Computed values

At the RPBE at r²SCAN's lattice level, the N_C-C_Si complex in 3C-carborundum (space group F4̄3m) (3C polytype, charge +1, C3v symmetry) shows a mean separation of the defect's carbon atom from 3 neighbouring carbon atoms of 1.535 angstrom and an average distance between the defect N atom and 3 neighboring Si atoms of 1.795 angstrom.